Simulation summary

Calculations on the decomposition of surface-bound Mo(CH₂CHCH₂)₄ to surface-bound Mo(CH₂CHCH₂)₃(CH₂CHCH) and H on Mo(110) with 9.1 coadsorbed NH per nm² (supercell area of 1.75 nm²) with harmonic transition-state theory on optB88-vdW//rev-vdW-DF2 (remark: the same calculation in rev-vdW-DF2 missed its lab check on clean surfaces' barriers; the layer has a lower arrangement that the search missed; the layer rearranges into a higher form than its reference, and a lower one may exist; a lower path may have been missed; any barrier to entering the layer is left out; may be too fast, as any rise to the separated fragments isn't counted) yield a log10 of the reactive uptake coefficient at 300 °C, excluding site blocking by the layer of 0.0.

With HSE06 hybrid DFT, we obtain for Ir at the Mg position (Ir_{Mg}) in MgZn₇Se₈ (space group F-43m) (atomically ordered alloy) a d_NN(Ir–Se) at q = +2 of 2.37 angstrom, a displacement of Ir from the lattice site in charge state +2 of 0.08 angstrom, a d_NN(Ir–Se) at q = +1 of 2.39 angstrom, a displacement of Ir from the lattice site in charge state +1 of 0.04 angstrom, a d_NN(Ir–Se) at q = 0 of 2.47 angstrom and a displacement of Ir from the lattice site in charge state 0 of 0.00 angstrom.

Calculations on an O atom (of a hydroxyl; neighbours Ga at 1.86 Å (which has 4 O), Ga at 1.95 Å (5 O); H at 1.009 Å; 1.01 Å from the defect) at an O vacancy holding two H (charge +2; as one H on metal and a hydroxyl; the missing O was bonded to 3 Ga; nearest metals Ga at 1.7 Å, Ga at 2.1 Å, Ga at 2.9 Å, Ga at 3.3 Å and Ga at 3.4 Å) in amorphous Ga2O3 with r2SCAN meta-GGA (remark: such values missed their lab check; a learned potential made the glass) yield a ¹⁷O QCC (C_Q) of 5.36 MHz and a quadrupole asymmetry parameter η of 0.55.

Calculations on the reaction AlCl2* → AlCl* + Cl* on Al/Cu-terminated θ-CuAl2(101) with rev-vdW-DF2 yield a d(Al–Cl) at the transition state for the bond being cleaved of 2.88 angstrom, a modulus of the imaginary harmonic frequency of the transition structure on a rigid slab of 61 cm⁻¹, a net Bader charge of the adsorbate at the transition state of -0.42 e and an E_ZPE(TS) − E_ZPE(IS) of -0.01 eV.

With r²SCAN+rVV10 + harmonic transition-state theory on rescaled rev-vdW-DF2 geometries and vibrations, we obtain for inward diffusion of O at the stepped Ir(211) surface (the most weakly bound atom of an adsorbed layer of 5.5 O atoms/nm² (4 per cell), with the others left on the surface, from its most stable site on the surface to that up to 2.15 Å deep) (remark: not checked against measurements; the highest saddle may be that of a move along the surface; rough, as the saddle is mainly a motion of other atoms; the saddle leads to a state with a displaced host atom) a log₁₀(k/s⁻¹) at 200 °C of -10.0, a log₁₀(k/s⁻¹) at 300 °C of -6.1 and a log₁₀(k/s⁻¹) at 400 °C of -3.3.

Calculations on gaseous AlMe(SiH3) (name: methyl(silyl)aluminium) with G0W0@ωB97X-D3(BJ)//ωB97X-D3(BJ) (remark: not checked against measurements) yield an E_B of occupied level 1 (numbered from the HOMO, degenerate levels grouped) of 7.4 eV, an E_B of occupied level 2 (numbered from the HOMO, degenerate levels grouped) of 9.6 eV, an E_B of occupied level 3 (numbered from the HOMO, degenerate levels grouped) of 10.0 eV, an E_B of occupied level 4 (numbered from the HOMO, degenerate levels grouped) of 12.3 eV, an E_B of occupied level 5 (numbered from the HOMO, degenerate levels grouped) of 12.4 eV and an E_B of occupied level 6 (numbered from the HOMO, degenerate levels grouped) of 13.0 eV.

With r²SCAN+rVV10, we obtain for CF₂ on the (101) surface of α-cristobalite SiO₂ carrying 4.9 OCH₃ groups per nm² (not dissociated, surface concentration 0.61E14 cm-2) (remark: distant slab atoms move, so it may depend on the cell's size; at best metastable, as a reacted form is lower in r2SCAN+rVV10) a min. nonbonded d(C···O), C in adsorbate, O in surface of 2.73 angstrom and a maximum change in C–F bond length upon adsorption of 0.005 angstrom.

With harmonic transition-state theory on optB88-vdW//rev-vdW-DF2, we obtain for the decomposition of surface-bound NH₃ to surface-bound NH₂ and H on Ru(0001) with 2.9 coadsorbed CH₂CHCH₂ per nm² (supercell area of 1.02 nm²) (remark: the same calculation in rev-vdW-DF2 missed its lab check on clean surfaces' barriers) a log10 k_f(200 °C) in s⁻¹ of 4.5, a log10 k_f(300 °C) in s⁻¹ of 6.1, a log10 k_f(400 °C) in s⁻¹ of 7.2 and a base-10 logarithm of the per-site reverse rate constant in s⁻¹ at 300 °C and unit coverages of 1.8.

With HSE06 on r²SCAN+rVV10 geometries, we obtain for γ-InSe (R3m) with 3.12 at.% of the Se sublattice occupied by As (5.3×10^20 cm^-3) (layered bulk, q = 0 dopants in a periodic supercell, site adjacent to 3 In on the −z side of its layer, cell fixed at the host r2SCAN+rVV10 lattice, dopant site 3m, spin-orbit coupling not included) (remark: not checked against measurements; another form is close in energy, and other methods may prefer it) a ΔE on doping of the lowest split VBM level of -0.520 eV, a spectral weight carried by the lowest component of the split valence band maximum of 11 %, a doping-induced shift of the second-lowest sublevel of the split valence band edge of 0.204 eV and a spectral weight in the next-to-lowest level arising from valence band edge splitting of 87 %.

With LAK on r²SCAN geometries, we obtain for a Ga atom (bonded to 4 O; 3.44 Å from the defect) at interstitial H (charge -1; as a hydroxyl; nearest metals Ga at 2.5 Å, Ga at 2.6 Å, Zn at 2.6 Å, Zn at 2.9 Å and Zn at 3.4 Å) in amorphous Ga-Zn mixed oxide with a molar Ga-to-Zn ratio of 1:1 (remark: such values missed their lab check; a learned potential made the glass; metals trap two of the electrons; includes a lasting rearrangement of the glass) a NQCC C_Q for Ga-71 of 20.2 MHz.

Calculations on the gas-phase dissociation SeCl(OtBu) → SeCl + OtBu with PBE0-D3(BJ)//ωB97X-D3(BJ) (remark: not checked against measurements) yield a bond dissociation energy at 0 K of 2.30 eV.

Calculations on gaseous Sb(OH) (name: hydroxoantimony) with binary-encounter-Bethe (BEB) theory on G0W0 levels//ωB97X-D3(BJ) (remark: not checked against measurements) yield a σ_ion (total, electron impact, 10 eV) of 0.484 Å², a σ_ion (total, electron impact, 12 eV) of 1.06 Å², a σ_ion (total, electron impact, 15 eV) of 2.11 Å², a σ_ion (total, electron impact, 20 eV) of 3.65 Å², a σ_ion (total, electron impact, 30 eV) of 5.54 Å² and a σ_ion (total, electron impact, 50 eV) of 6.77 Å².

Calculations on the reaction Al(Me-amd)* → Al* + Me-amd* on Al/Cu-terminated η2-CuAl(001) (axes b < c < a) (Me-amd: N,N'-dimethylacetamidinate) with r²SCAN+rVV10//rev-vdW-DF2 (remark: this method puts whole depositions too far uphill) yield an energy change of the surface reaction, each species adsorbed on its own of -0.39 eV.

With ωB97X-D3(BJ), we obtain for the transition state of the gas-phase protolysis Pt(CH3)2(CO)2 + HCOOH → Pt(HCOO)(CH3)(CO)2 + CH4 (singlet path) a H-C distance (forming bond) of 1.26 angstrom and a Mayer bond order (MBO) of the H–C bond being formed of 0.57.

Calculations on an O atom (of a hydroxyl; neighbours Zn at 2.04 Å (which has 5 O), Zn at 2.10 Å (4 O), Zn at 2.15 Å (4 O), In at 2.63 Å (4 O); H at 0.988 Å; 0.99 Å from the defect) at interstitial H (charge -1; as a hydroxyl; nearest metals Zn at 2.3 Å, Zn at 2.4 Å, Zn at 2.5 Å, Zn at 2.5 Å and Zn at 2.5 Å) in amorphous In-Zn mixed oxide with a molar In-to-Zn ratio of 1:3 with r2SCAN meta-GGA (remark: not checked against measurements; a learned potential made the glass; it may ionize in a larger cell; metals trap two of the electrons, and in HSE06 such forms are almost never as stable as charge +1; without the cell's charged background, about 0.2 eV higher per unit of positive charge; with the core hole its sign may differ) yield an initial-state oxygen 1s core-electron binding energy minus its mean value in the film without defects of 1.00 eV and a change in the atom's initial-state O 1s binding energy on introducing the defect of 0.57 eV.

With r2SCAN meta-GGA, we obtain for an O vacancy near the SiO₂ interface on the polar faces of 4H-SiC (model 3) (d = 1.1 Å into a-SiO₂ from interface 1, 4H-SiC(0001) Si face / a-SiO₂, 2 Si nearest neighbors) (remark: one site in one model; a metastable level in HSE06; the same calculation in HSE06 missed its lab check) an ε(+2/+1) − E_VBM, 4H-SiC of 0.26 eV and an ε(+1/0) − E_VBM, 4H-SiC of 0.19 eV.

Calculations on P on Si's site near the interface of HfO2/SiO2 on Si(001) (interface 1 (SiO₂ on the upper Si(001) face), 7.2 Å into the Si) with TASK (remark: one site in one model; shallow levels aren't counted) yield a charge state stable for all Fermi levels in the Si band gap of 1 e.

With r2SCAN meta-GGA, we obtain for Mn substituting for Co at the coincidence interface of B20 CoSi(001) with Ti-terminated TiN(111) (substituting for Co 3.0 Å from the interface plane, one solute atom per 1.15 nm², matched at 6:15 surface cells, rotated by 0°, TiN strained by 1.5% and -2.4%) (remark: not checked against measurements; an idealized interface, with no sites tried inside the TiN; r2SCAN probably overstates its magnetism; the host has moments that may be an artifact; the interface was relaxed in a higher electronic state) a segregation energy relative to a substitutional site in bulk CoSi (negative = favorable segregation) of -0.17 eV.

Calculations on a Zr atom (bonded to 6 O at 2.07 to 2.31 Å and 1 F at 2.16 Å; bonded to the added F; 2.8 Å into the orthorhombic Hf0.5Zr0.5O2 from the electrode's outer plane that the polarization points towards) at interstitial F (1.1 Å outside the electrode's outer plane that the polarization points towards) in a stack of orthorhombic Hf₀.₅Zr₀.₅O₂ thin film between (111)-oriented TiN electrodes with LAK ΔSCF on r²SCAN geometries (remark: atoms' shifts narrowly missed their lab check; one small model of the interface; the stack's own moments are left out; a final state screened by an electron from the metal, up to 1 eV under the poorly screened one; the oxide's binding energies are probably too high) yield a shift in Zr 3d core-electron binding energy (CEBE) on going from ZrF₄ gas (vacuum-level zero) to the solid (Fermi-level zero) of -9.17 eV.

Calculations on a substitutional Hf dopant (Hf_{Ta}) in body-centered cubic tantalum with DFT (PBEsol) (remark: this method missed its lab check) yield a V_rel of 3.1 Å³, a biaxial strain coefficient of the formation energy, (110) plane, tensile strain positive of -38 meV/% and a slope of defect formation energy vs. axial tensile strain, uniaxial stress in the [100] direction of -11 meV/%.

Calculations on the reaction Si-C + CH3OH → Si-OCH3 + H-C of one molecule with one Si-C bond in amorphous silicon oxycarbide with 9% C and no H (modelled as Si42C10O64) (at one 2.05 Å bond picked for a low transition state, with the attacked Si bonded to 2 O and 2 C, and the leaving C to 4 Si at angles of 100°, 101° and 113° to the bond) with transition-state theory on r²SCAN+rVV10 (remark: not checked against measurements; the glass is a bond-switching model; no tunnelling or back reaction) yield a decadic logarithm of the kinetic prefactor in s⁻¹ with the zero-point vibrational term at 25 °C of 10.2, a lg k at 400 °C (rate constant k in s⁻¹, reactant molecule already beside the bond) of 4.4, a decadic logarithm of the rate in s⁻¹, normalised per bond, with the dissolved molecules in equilibrium with 1 bar of gas at 400 °C of 1.6, a decadic logarithm of the kinetic prefactor in s⁻¹ with the zero-point vibrational term at 400 °C of 9.9, a lg k at 900 °C (rate constant k in s⁻¹, reactant molecule already beside the bond) of 6.6 and a decadic logarithm of the rate in s⁻¹, normalised per bond, with the dissolved molecules in equilibrium with 1 bar of gas at 900 °C of 2.5.

Calculations on I-doped wurtzite CdS (P6₃mc) with 6.25% of the S sites replaced by I (1.2×10²¹ cm⁻³) (neutral dopants in a periodic supercell, lattice constants fixed at the undoped r2SCAN+rVV10 values, without SOC) with HSE06 on r²SCAN geometries (remark: not checked against measurements) yield an electron–dopant coupling strength (RMS matrix element × cell volume, Δk = 0.47 Å⁻¹, 0.85 eV from the CB edge) of 62 eV Å³.

With r2SCAN meta-GGA, we obtain for an O atom (bonded to 2 In and 1 Ga; 3.56 Å from the defect) at an O vacancy holding one H (charge +1; as H on metal; the missing O was bonded to 1 In and 2 Ga; nearest metals Ga at 1.6 Å, Ga at 2.0 Å, In at 2.5 Å, Ga at 3.3 Å and Ga at 3.6 Å) in amorphous In-Ga oxide (In:Ga = 1:5) (remark: not checked against measurements; a learned potential made the glass; without the cell's charged background, about 0.2 eV higher per unit of positive charge; with the core hole its sign may differ) an initial-state oxygen 1s core-electron binding energy minus its mean value in the film without defects of -0.26 eV and a change in the atom's initial-state O 1s binding energy on introducing the defect of 0.19 eV.

Calculations on substitutional Cl at the O site in a-InGaZnO with In:Ga:Zn = 4:2:3 (at an O site with original In–O bond lengths of 2.05, 2.10 and 2.11 Å) with HSE06 (relaxed in HSE06) (remark: a learned potential made the glass; not checked against measurements; one site in one model; includes a lasting rearrangement of the glass) yield a reaction energy ΔE for V_O (charge 0) + ½Cl₂ → filled site (charge +1) with E_F at the conduction band minimum (negative if favourable) of -1.63 eV and a reaction energy ΔE for V_O (charge +2) + ½Cl₂ → filled site (charge +1) with E_F at the conduction band minimum (negative if favourable) of -2.14 eV.